First-principles data

- rocksalt MgO, $\mathrm{Be_{Mg}}$, neutral, Be relaxed off-center: r2SCAN minimum principal value of the onsite force-constant tensor Φ$_{ii}$ of the beryllium atom 7.6 eV/Å², Be self-force constant in the principal direction of intermediate stiffness 11.7 eV/Å², on-site force constant of Be along the stiffest direction 11.7 eV/Å²
- alpha-quartz SiO$_2$ (space group P3$_2$21), ($\mathrm{v_{O}}$–$\mathrm{v_{O}}$) defect complex, in the q = +2 charge state: r2SCAN (remark: such values missed their lab check; an unsure alignment; the frozen core may make Si's shifts 10 to 20% too large) initial-state Si 2p core-level shift ΔE$_B$ with respect to the perfect crystal for the atom at 2.5 Å from the defect centre 2.34 eV, initial-state Si 2p core-level shift ΔE$_B$ with respect to the perfect crystal for the atom at 2.9 Å from the defect centre 2.48 eV, Si 2p binding energy shift from the defect-free crystal in the initial-state approximation, for one atom 3.7 Å from the defect centre (lower value of 2 site types at this distance) 1.33 eV, initial-state ΔE$_B$(Si 2p) w.r.t. perfect crystal (one atom at r = 3.7 Å from defect center, higher-valued of 2 site types at this r) 1.50 eV, initial-state Si 2p core-level shift ΔE$_B$ with respect to the perfect crystal for the atom at 4.8 Å from the defect centre 1.82 eV, initial-state Si 2p core-level shift ΔE$_B$ with respect to the perfect crystal for the atom at 5.3 Å from the defect centre 2.16 eV
- alpha-Al2O3 (space group R-3c), C on O's site next to N on O's site, charge +1, spin 1, about C1 symmetry, nucleus: Al with 4 O at 1.75 to 2.18 Å, 1 N at 1.90 Å and 1 C at 2.02 Å, 2.02 Å from the atom with the most spin: PBEsol on HSE06 geometries (remark: the ground state is unsure; the isotropic part lacks core polarization) ²⁷Al Fermi contact coupling A$_{iso}$ -8.85 MHz, ²⁷Al dipolar hyperfine coupling b (A$_∥$ = a$_{iso}$ + 2b) 3.93 MHz
- RuO adsorbed on Ru(0001) with an Zn precoverage of 13.8 nm⁻², surface cell area 1.02 nm²: optB88-vdW//rev-vdW-DF2 (remark: the same calculation in rev-vdW-DF2 missed its lab check on clean surfaces) formation energy relative to Ru(s), H$_2$O(g) and H$_2$(g) -0.10 eV, coverage-induced change in adsorption energy from the clean surface (positive if weaker) -1.18 eV
- cubic diamond (C), $\mathrm{Te_{C}}$, [defect] = 1×10²⁰ cm⁻³, q = +2, ignoring scattering from mobile carriers: PBEsol (partly with r²SCAN force constants) + T-matrix and Boltzmann transport (remark: the same calculation in r2SCAN missed its lab check on dopants that give free carriers; from a small supercell, whose images affect the defect strongly) lattice thermal conductivity reduction at 300 K 80 %, excess thermal resistivity at 300 K 1.7 m K/kW
- Zn adatom on free-standing single-layer hexagonal BN with a four-atom vacancy (one N plus its three nearest neighbours) whose 6 rim atoms are singly H-terminated, saddle-point geometry for through-sheet diffusion: r²SCAN+rVV10 distance of the atom from the monolayer mid-plane 0.00 Å, atoms-in-molecules (AIM) charge on Zn 0.10 e, Hirshfeld atomic spin moment, Zn 0.00 μ_B, spin moment of the whole cell (N↑ − N↓) 0 μ_B, nearest-neighbour Zn–H distance 2.15 Å, nearest-neighbour Zn–N distance 2.52 Å
- unsupported (110) nanosheet comprising 7 cationic layers of m-ZrO$_2$ (P21/c), uncovered surfaces: r²SCAN+rVV10 (remark: not checked against measurements) bond length averaged over cation layer 1 counting inward from the surface with the higher vacuum level E$_{vac}$ 2.051 Å, bond length averaged over cation layer 2 counting inward from the surface with the higher vacuum level E$_{vac}$ 2.154 Å, bond length averaged over cation layer 3 counting inward from the surface with the higher vacuum level E$_{vac}$ 2.143 Å, bond length averaged over cation layer 4 counting inward from the surface with the higher vacuum level E$_{vac}$ 2.142 Å, bond length averaged over cation layer 5 counting inward from the surface with the higher vacuum level E$_{vac}$ 2.136 Å, bond length averaged over cation layer 6 counting inward from the surface with the higher vacuum level E$_{vac}$ 2.138 Å
- single W atom on suspended single-layer 1T-PtSe$_2$ with one V_Se in the top face: rev-vdW-DF2 on r²SCAN+rVV10 geometries (remark: not checked against measurements; may not be converged; assumes that the spin changes freely; a lower state that displaces an atom of the sheet isn't counted) energy barrier for passing through the monolayer from its lowest-energy site 3.03 eV
- amorphous In-Ga-Zn oxide (In:Ga:Zn = 4:2:3), In atom (bonded to 6 O; 3.86 Å from the defect) at interstitial H (charge -1; as a hydroxyl; nearest metals Zn at 2.3 Å, Ga at 2.5 Å, Zn at 2.6 Å, In at 2.8 Å and Zn at 2.9 Å): HSE06 on r²SCAN geometries (remark: such values missed their lab check, which had only other elements; a learned potential made the glass; it may ionize in a larger cell; metals trap two of the electrons, and in HSE06 such forms are almost never as stable as charge +1; includes a lasting rearrangement of the glass) nuclear quadrupole interaction constant C_Q(¹¹⁵In) -182 MHz
- a-In$_2$O$_3$, In atom (with a share of the trapped electrons; neighbours O at 2.19, 2.21, 2.32, 2.36 and 2.38 Å; nearest metal In at 2.89 Å; 3.18 Å from the defect) at interstitial H (charge -1; as a hydroxyl; nearest metals In at 2.7 Å, In at 2.7 Å, In at 2.8 Å, In at 3.0 Å and In at 3.1 Å): r²SCAN ΔSCF (remark: not checked against measurements; a learned potential made the glass; it may ionize in a larger cell; metals trap two of the electrons, and in HSE06 such forms are almost never as stable as charge +1; without the cell's charged background, about 0.2 eV higher per unit of positive charge) In 3d XPS binding energy shift vs. the mean over In atoms in the defect-free film -0.23 eV
- O vacancy near the interface between amorphous Al$_2$O$_3$ and bixbyite In$_2$O$_3$(001), Al$_2$O$_3$ on top, a-Al$_2$O$_3$ side, 1.9 Å from interface 1, site with 3 Al nearest neighbors: r2SCAN (remark: one site in one model; shallow levels aren't counted; includes a wider rearrangement of the stack; a lower structure may be missing) equilibrium charge state at any Fermi energy within the band gap of bixbyite-phase In$_2$O$_3$ 2 e
- rutile TiO$_2$ with 2 Ti replaced by Lu and 1 oxygen vacancy in a supercell of 12 formula units, lowest arrangement found, stress-free, space group Pm, the ideal rutile cell's axes a ≤ b, single domain at 0 K and fixed strain: r²SCAN+rVV10 with PBEsol's Born charges and ε∞ (remark: this method missed its lab check; the rutile cell can't hold a distortion that may lower it; the cell is polar, so this may be a frozen ferroelectric's response; undoped rutile TiO2 comes out much too soft) ⟨ε$_s$⟩ 47.5, static dielectric constant along a 43.7, static ε$_r$ along b 43.7, zero-frequency relative permittivity for E ∥ c 55.2
- CdS (space group P6$_3$mc), slip by 1/3[-12-10] on the (10-10) plane, slip plane in the smaller of the interplanar spacings, 1.20 Å: PBEsol on r²SCAN geometries (remark: not checked against measurements) γ$_{us}$ (normal relaxation only) 986 mJ/m²
- the reaction cyclo[CCCHCHCH]* → CCHCHCHC* on Al-terminated Al3Ta(110): RPBE//rev-vdW-DF2 E$_a$ from the adsorbed reactant 0.82 eV
- isolated neutral S–Ni atom pair, lowest unrestricted SCF solution located: scalar-relativistic r²SCAN 2M_S at R = 0.25 Å 0.00, 2M_S at R = 0.3 Å 4, 2M_S at R = 0.35 Å 0.00, 2M_S at R = 0.4 Å 0.00, 2M_S at R = 0.45 Å 0.00, 2M_S at R = 0.5 Å 0.00
- body-centred cubic molybdenum (110) surface carrying one aluminum adatom per surface cell, slab supercell with a 112 Å² surface area per side: r²SCAN + Boltzmann transport (remark: this method missed its lab check) diffuse scattering fraction 1 - p (0 for specular scattering) 0.370, current-direction-averaged slope of film resistivity versus inverse thickness per surface, thick-film limit 3.90 μΩ cm nm, surface-scattering contribution to the resistivity–thickness product per surface, thick-film limit, current along [001] 4.68 μΩ cm nm, surface-scattering contribution to the resistivity–thickness product per surface, thick-film limit, current along [1-10] 3.12 μΩ cm nm, cross section for diffuse scattering per defect 29.7 Å², excess ρ·t over the clean surface for a normalized defect density of 1 nm⁻² 3.13 μΩ cm nm
- amorphous In-Zn mixed oxide with a molar In-to-Zn ratio of 2:1, O atom (bonded to 3 In and 1 Zn at 1.97 to 2.27 Å), quenched structure 2, no defects: r2SCAN (remark: such values missed their lab check; a learned potential made the glass; the sign means little, as η is near 1) C_Q (e²qQ/h) of ¹⁷O -2.24 MHz, asymmetry parameter η of the electric field gradient tensor 0.97
- reaction MoH2(Cp)* → MoH(Cp)* + H* on Si-terminated hexagonal MoSi2(10-11): rev-vdW-DF2 (remark: this method puts whole depositions too far uphill) reaction energy for separately adsorbed reactants and products -0.19 eV
- atomic S adsorbed on bare NiAl(110), coverage 1.08 per nm²: r²SCAN+rVV10 q$_{ads}$ (Bader, net) -1.16 e, change in work function on adsorption (ΔΦ) 0.06 eV, absolute net spin population of the adsorbate from Hirshfeld analysis 0.00 μ_B
- Al$_2$Pt (space group Fm-3m), $\mathrm{Pt_{i}}$: r²SCAN + transition-state theory with r²SCAN vibrations (remark: this method missed its lab check on diffusion in compounds) log10 of the defect diffusion coefficient in cm²/s at 300 °C -23.9
- Al in place of Hf paired with a vacancy of O at the 180° domain wall on (010) in polar orthorhombic (Pca21) HfO2, with the tetragonal pattern reversed and the polar layers in register, which is locally Pbca, charge +1, defect at (0, 0, 0) and (-0.25, -0.25, 0.25) of the non-polar parent's cell, 3-fold O site, one defect per 53 Å² of wall: PBEsol on r²SCAN+rVV10 geometries (remark: not checked against measurements; the wall slides freely from some places; uncorrected for its images' field, which can attract the wall) binding energy between defect and domain wall, E$_b$ > 0 for attraction -0.006 eV
- low-density a-InGaZnO$_4$ (ρ = 5.24 g/cm³), Ga atom (bonded to 4 O; 3.79 Å from the defect) at an O vacancy holding two H (charge +2; as one H on metal and a hydroxyl; the missing O was bonded to 2 Ga and 1 Zn; nearest metals Ga at 1.9 Å, Ga at 1.9 Å, Zn at 2.6 Å, In at 3.6 Å and Ga at 3.8 Å): r2SCAN (remark: such values missed their lab check; a learned potential made the glass) ⁷¹Ga QCC (C_Q) -17.0 MHz, asymmetry parameter η of the electric field gradient tensor 0.86
- cation-codoped polar orthorhombic ZrO$_2$ containing Lu (3.12% of cation sites) and Nb (3.12% of cation sites), 0 GPa, one Zr$_{30}$LuNbO$_{64}$ quasirandom supercell, lowest of the unconstrained ferroelectric switching paths found, 32 formula units: r2SCAN (remark: not checked against measurements) polarisation switching barrier 34.3 meV per formula unit
- Si$_2$CN$_4$ (space group Aea2), $\mathrm{O_{N}}$, substitutional site 8b, coordination number 1 with C ligands, mean bond length at the site 1.21 Å: DD-RSH-CAM d$_{min}$(O–C), q = +1 1.19 Å, O dopant offset from the lattice site at q = +1 0.05 Å, d$_{min}$(O–C), q = 0 1.31 Å, O dopant offset from the lattice site at q = 0 0.12 Å, d$_{min}$(O–C), q = -1 1.36 Å, O dopant offset from the lattice site at q = -1 0.36 Å